r2SCAN-D4//ωB97X-D3(BJ) gives the gas-phase dissociative electron attachment e⁻ + AlMe2(SH) → AlMe2⁻ + SH (remark: not checked against measurements) a thermochemical threshold Eth(0 K) of 3.36 eV. ωB97M-V//ωB97X-D3(BJ) predicts that the gas-phase dissociative ionization e⁻ + AlMe(iBu) → Al(iBu) + CH3⁺ + 2 e⁻ (remark: not checked against measurements) has a thermochemical threshold Eth(0 K) of 11.58 eV. rev-vdW-DF2 gives an adlayer of atomic P on Mo(110) (1.12 nm² cell) a work function for an areal density of 0.9 adsorbates per nm² of 4.95 eV, a q_Bader per adsorbate (average, 0.9 nm⁻²) of -0.74 e, a work function for an areal density of 2.7 adsorbates per nm² of 5.16 eV, a q_Bader per adsorbate (average, 2.7 nm⁻²) of -0.72 e, a work function for an areal density of 5.3 adsorbates per nm² of 5.52 eV and a q_Bader per adsorbate (average, 5.3 nm⁻²) of -0.61 e. transition-state theory on optB88-vdW//r2SCAN+rVV10 gives the reaction RuO4 → RuO3* + O* at a full inhibitor layer of CF3COOH (bound by CF3COOH → C2O2F3* + ½ H2; 6.1 per nm²), less one molecule per cell, on clean (111) facet of Cu (1.48 nm² cell, gas at 10 Pa) (remark: not checked against measurements; the inhibitors move aside, over an unknown barrier; with estimated vibrations) an Arrhenius activation energy for reaction from the adsorbed state (250 °C) of 1.05 eV, a log10(k/s⁻¹) from the adsorbed state at 250 °C of 3.1, a log10 of the reverse rate constant in s⁻¹ at 250 °C of 9.0 and a log10 of the forward rate per site in s⁻¹ at 250 °C, ignoring the reverse reaction of 3.0. ωB97X-D3(BJ) gives the transition state of the gas-phase oxidative addition Pt(CH3)2(cod) + HCl → PtH(CH3)2(cod)Cl (singlet path; cod: 1,5-cyclooctadiene) an absolute frequency of the imaginary mode of 601 cm-1 and a sum of Hirshfeld charges on the atoms of the first reactant of 0.23 e. RPBE + defect scattering theory predicts that Sn on a lattice site (SnNb) in Nb (space group Im-3m) has a dilute-limit defect resistivity per at.% of 5.61 μΩ cm per at.%. ωB97M-V//ωB97X-D3(BJ) predicts that the gas-phase dissociation IrMe(CO)4⁺ → IrMe(CO)3 + CO⁺ (remark: not checked against measurements) has a ΔE_diss(0 K) of 7.21 eV. r2SCAN+rVV10//rev-vdW-DF2 predicts that the dissociation step *CHNH → *CH + *NH on the (110) facet of NiAl terminated by both Al and Ni (remark: the same calculation in rev-vdW-DF2 missed its lab check) has an activation energy from the adsorbed reactant of 0.91 eV. r2SCAN+rVV10 predicts that tetragonal (P4mm) PbTiO3(001) sandwiched between SrO-terminated SrRuO3(001) electrodes under short-circuit conditions (17 cation planes thick, ending in TiO2, cubic perovskite SrRuO3 strained to fit the film, abrupt single-domain model, with Hf in place of all the outermost cations at its top interface, polarized away from the top interface, at the interface that the polarization points toward) (remark: not checked against measurements) has a 2D density of Ti(film)···Sr(electrode) close contacts of 26.6 per nm², a shortest Ti(film)–Sr(electrode) distance of 3.44 Å, an average Ti(film)–Sr(electrode) contact distance of 3.44 Å, a 2D density of Pb(film)···Sr(electrode) close contacts of 6.6 per nm², a shortest Pb(film)–Sr(electrode) distance of 4.00 Å and an average Pb(film)–Sr(electrode) contact distance of 4.00 Å. transition-state theory on rev-vdW-DF2//r2SCAN+rVV10 gives the reaction C2H3O2* + NH3 → AcOH + NH2* at a full inhibitor layer of acetic acid (bound by AcOH → C2H3O2* + ½ H2; 7.6 per nm²) on clean (0001) facet of Ru (1.57 nm² cell, gas at 10 Pa) (remark: r2SCAN+rVV10 missed its lab check on layers' densities and losses; includes a rearrangement of the surface) an Arrhenius activation energy for reaction from the adsorbed state (250 °C) of 1.24 eV and a log10(k/s⁻¹) from the adsorbed state at 250 °C of 1.9. ωB97M-V//ωB97X-D3(BJ) gives the gas-phase reaction CF3COOH⁻ → CF3CO2⁻ + H (parent molecule: trifluoroacetic acid) (remark: not checked against measurements; the ion is at best metastable) a ΔE_diss(0 K) of 0.36 eV. r2SCAN+rVV10 predicts that graphene-supported Mn_5 cluster (lowest heaped or upright form) has a d_min(Mn-Mn) in the cluster of 2.52 Å, a shortest adsorbate–C(surface) distance of 2.33 Å, a cluster net charge from Bader analysis of 1.45 e, a net Hirshfeld spin moment of the cluster of 2.1 μ_B and a metal–support adhesion energy of the whole cluster, with the free cluster held in its adsorbed shape (positive if bound) of 1.57 eV. r2SCAN on r2SCAN+rVV10 geometries predicts that a Cl atom (bonded to Si of the surface; one of 3 alike) of reacted AlCl3 (split into Al (on N) and 3 × Cl (on Si)) on pristine (0001) facet of β-phase Si3N4 (coverage 0.67 per nm²) (remark: the surface is metastable, as it has a lower form; other products may be lower) has a Bader charge on Cl in the ground state of -0.76 e, an atoms-in-molecules (AIM) charge on Cl with the core vacancy present and its charge counted of 0.00 e and a Bader electrons gained by the adsorbate upon core-hole creation (overestimates the charge transfer) of 0.24. ωB97X-D3(BJ) predicts that gaseous Si(vinyl)Cl3⁻ (doublet, anion of: trichloro(vinyl)silane) has a largest Cl–Si–Cl bond angle of 158 degrees. PBE0-D3(BJ) predicts that the gas-phase reaction SiH3(NSi2H6) → SiH(NSi2H6) + H2 (NSi2H6: disilylamido) has a ΔrH(298 K) of 183.5 kJ/mol and a reaction entropy at a temperature of 298 K and a pressure of 1 bar of 119 J/(mol K). transition-state theory on rev-vdW-DF2//r2SCAN+rVV10 predicts that the reaction Si-H* + BCl3 → Si-BCl2* + HCl (ligand exchange on a hydrogen-ended surface) on Si(111) with all top-layer Si atoms singly H-terminated (1.15 nm² cell) (remark: not checked against measurements) has a base-10 log of the elementary-step rate constant, in s⁻¹, from the adsorbed initial state at 300 °C of -0.1 and a base-10 log of the elementary-step rate constant, in s⁻¹, from the adsorbed initial state at 400 °C of 1.7. B2GP-PLYP-D3(BJ)//ωB97X-D3(BJ) gives the gas-phase dissociation allyl → CH2=C=CH2 + H (parent molecule: allyl radical) (remark: not checked against measurements) a bond dissociation energy at 0 K of 2.36 eV. DFT (PBEsol) predicts that layered hexagonal (held flat) AlN with Lu on 33.3% of the cation sites (clamped to the wurtzite phase's (0001) plane at +2% biaxial strain, one quasi-random Al32Lu16N48 cell) (remark: not checked against measurements) has a cell parameter a of 3.383 Å and a cell length c of 4.557 Å. HSE06 hybrid DFT gives O-vacancy defect near the interface of an amorphous SiO2 film on amorphous InGaZnO4 (model #2) (6.6 Å into the amorphous InGaZnO4 from interface 1, at a site bonded to 3 Ga + 1 In) (remark: one site in one model; a metastable level; the glass itself may hold the carrier; this method missed its lab check) a thermodynamic charge-state transition energy (+1/0) measured from the valence band top of amorphous InGaZnO4 of 1.98 eV, a (+1/0) charge transition level below the CBM of amorphous InGaZnO4 of 0.65 eV, a thermodynamic charge-state transition energy (+1/0) measured from the valence band top of amorphous SiO2 of 3.42 eV and a (+1/0) charge transition level below the CBM of amorphous SiO2 of 4.05 eV. ωB97X-D3(BJ) predicts that gaseous Al(CH3N(CH3)NH)(CH3)2 has a dipole moment of 2.86 D. r2SCAN molecular dynamics predicts that the recoil ejection of GeH from the surface of Si0.5Ge0.5(100), with OH on each dimer's Si and H on its Ge, on alternate sides of the row (kick along the outward normal to the group GeH as a whole, which has 1 Ge-Ge and 2 Ge-Si bonds to the surface and whose Ge lies 2.12 Å below the highest atom, 1.22 nm² cell at 0 K, one trajectory after a recoil of 8.166 eV) has an out-of-plane translational kinetic energy of the GeH group at time 144.74 fs of 0.77 eV and an out-of-plane translational kinetic energy of the GeH group at time 182.16 fs of 0.62 eV. transition-state theory with Eckart tunneling on ωB97M-V//ωB97X-D3(BJ) gives the reaction WF6(g) + Si2Cl6(g) → W(SiCl3)F5(g) + SiCl3F(g) (remark: not checked against measurements) a log₁₀ of the second-order rate constant (cm³ molecule⁻¹ s⁻¹) in the infinite-pressure limit at 100 °C of -51.2, a log₁₀ of the second-order rate constant (cm³ molecule⁻¹ s⁻¹) in the infinite-pressure limit at 200 °C of -43.7, a log₁₀ of the second-order rate constant (cm³ molecule⁻¹ s⁻¹) in the infinite-pressure limit at 300 °C of -38.7 and a log₁₀ of the second-order rate constant (cm³ molecule⁻¹ s⁻¹) in the infinite-pressure limit at 400 °C of -35.2. ωB97M-V/SMD//B3LYP-D4 predicts that the TS3 structure on the aqueous-phase pathway for Si–N scission of Si(NH2)3-NHCH3 (a molecular model of SiCN) by the OH⁻ anion (3 further explicit waters, etchant at 1 mol/L, associative path; at this point: Si-N breaks) has a WBI of the Si–N bond to the leaving group of 0.06, an intrinsic atomic orbital (IAO) charge on the Si center of 1.79 e and an IAO-derived partial atomic charge on the N being displaced of -0.70 e. B2GP-PLYP-D3(BJ)//ωB97X-D3(BJ) gives gaseous Cr(acac)2 (name: bis(acetylacetonato)chromium) (remark: not checked against measurements) a vertical IE of 7.47 eV, a first adiabatic ionization energy of 6.58 eV, an EA_ad of 0.01 eV and a VDE of the anion of 0.26 eV. r2SCAN meta-GGA gives a Ga substitutional on Mg (GaMg) in MgO (charge +1) a d(Ga–O) for the 6 closest O atoms of 2.03 Å and a Ga–O bond-stretching force constant (6 nearest O neighbours) of 2.5 eV/Å². CCSD(T)//PBE0-D3(BJ) gives the gas-phase reaction Ti(OMe)4(AsH3) → Ti(OMe)4 + AsH3 (remark: not checked against measurements; a ligand is only loosely held) a bond strength as the dissociation enthalpy at T = 298 K of 12.5 kJ/mol. transition-state theory on HSE06-D3(BJ)//r2SCAN+rVV10 predicts that the reaction Mo(MeCp)(CO)2(NO) → Mo(MeCp)(CO)(NO)* + CO (Mo(MeCp)(CO)2(NO) = dicarbonyl(methylcyclopentadienyl)(nitrosyl)molybdenum) at a full inhibitor layer of bis(dimethylamino)dimethylsilane (bound by SiMe2(NMe2)2 + H* → SiC4H12N* + C2H7N; 1.8 per nm²), less one molecule per cell, on a-Al2O3 with an OH site density of 7.2 sites/nm² (1.11 nm² cell, gas at 10 Pa) (remark: not checked against measurements; an unconfirmed saddle; one patch of a glass that a learned potential made; the slab has a lower form; with estimated vibrations) has an Arrhenius activation energy for reaction from the adsorbed state (250 °C) of 1.43 eV, a log10(k/s⁻¹) from the adsorbed state at 250 °C of -0.7, a log10 of the reverse rate constant in s⁻¹ at 250 °C of 4.3 and a base-10 logarithm of the reactive sticking coefficient, 250 °C of -9.8. r2SCAN+rVV10//rev-vdW-DF2 predicts that the surface reaction cyclo[C(CH2CH3)(O)CHCHCHCH](ads) → cyclo[C(CH2CH3)(O)CHCCHCH](ads) + H(ads) on Rh(211) (remark: the same calculation in rev-vdW-DF2 missed its lab check; the slab's lower magnetic state isn't used) has an activation energy from the adsorbed reactant of 0.75 eV. DFT-LDA gives wurtzite Al0.83Sc0.17N alloyed with Y at 4.17% of the cation sites (stress-free, one quasi-random Al38Sc8Y2N48 cell, uniform polarization reversal through the layered hexagonal structure) (remark: the same calculation in r2SCAN+rVV10 missed its lab check; real films switch at far lower fields) an intrinsic coercive field for forward switching, from the steepest slope of the energy path of 17.2 MV/cm and an Ec (intrinsic, max. path slope, backward) of 17.2 MV/cm. transition-state theory on optB88-vdW//r2SCAN+rVV10 predicts that tricarbonyl(trimethylenemethane)ruthenium adsorbed on (101)-oriented α-cristobalite SiO2 capped with 4.9 Cl atoms per nm² of surface (1.63 nm² cell, gas at 10 Pa) (remark: not checked against measurements) has a lg θeq for molecular adsorption at 250 °C, with no reactions considered of -8.3. HSE06 hybrid DFT gives a N interstitial defect (N_i) in ZnTe a nearest-neighbor N-Zn distance (charge state +1) of 1.92 Å, a nearest-neighbor N-Zn distance (charge state 0) of 1.94 Å, a nearest-neighbor N-Zn distance (charge state -1) of 1.88 Å and a nearest-neighbor N-Zn distance (charge state -3) of 1.94 Å. DD-PBE0 predicts that an interstitial O2 molecule in amorphous In-Ga-Zn oxide (In:Ga:Zn = 1:2:1) (at a site beside a void where it rests at charge 0 as a triplet O2 molecule, with O bonded to no metal, and O bonded to no metal) (remark: a learned potential made the glass; not checked against measurements, and a related check on crystals missed; one site in one model) has an effective electron correlation energy (U) of 0.47 eV.